r2SCAN run on hexagonal manganese tungsten nitride (MnWN2) [P6_3/mmc, hexagonal] finished: net magnetization = 0.00 μB/atom
r²SCAN+rVV10 run on trigonal Sr3O5H4 [P-3m1, trigonal] finished: net magnetization = 0.00 μB/atom
r²SCAN+U run on Fe2O3 [I212121] finished: net magnetization = 0.50 μB/atom; vs experimental value: Fe2O3 (maghemite (γ)): saturation moment per atom = 0.5 μB
r2SCAN run on orthorhombic lanthanum scandium nitride (LaSc2N3) [Imm2, orthorhombic] finished: net magnetization = 0.00 μB/atom
r²SCAN+rVV10 run on monoclinic P2S5 [C2, monoclinic] finished: net magnetization = 0.00 μB/atom
r2SCAN run on tetragonal holmium iron carbide (HoFeC) [P4_2/mmc, tetragonal] (remark: 4f moments left out) finished: net magnetization = 0.00 μB/atom
r²SCAN+U run on monoclinic Li2NiMnP2O8 [P2_1/m, monoclinic] finished: net magnetization = 0.00 μB/atom
r2SCAN run on trigonal vanadium manganese carbide (V3Mn2C4) [P-3m1, trigonal] finished: net magnetization = 0.48 μB/atom
r²SCAN+rVV10 run on orthorhombic magnesium scandium tantalum sulfide (MgSc2TaS6) [Imma, orthorhombic] finished: net magnetization = 0.00 μB/atom
r2SCAN run on tetragonal intermetallic NaCaBi [P4/nmm, tetragonal] finished: net magnetization = 0.00 μB/atom
r2SCAN run on hexagonal Fe3Cr3Si2B [P-62m, hexagonal] finished: net magnetization = 0.00 μB/atom
r2SCAN run on tetragonal Zr2K2Rb4Se2BrClF8 [P4mm, tetragonal] finished: net magnetization = 0.00 μB/atom
r²SCAN+rVV10 run on AlZrMoS5 [R3m] finished: net magnetization = 0.00 μB/atom
r2SCAN run on monoclinic lanthanum aluminum silicide (LaAl4Si3) [C2/m, monoclinic] finished: net magnetization = 0.00 μB/atom
r2SCAN run on orthorhombic Ge2Te [Cmcm, orthorhombic] finished: net magnetization = 0.00 μB/atom
r2SCAN run on orthorhombic zinc manganese vanadium nitride (ZnMnVN3) [C222_1, orthorhombic] finished: net magnetization = 0.00 μB/atom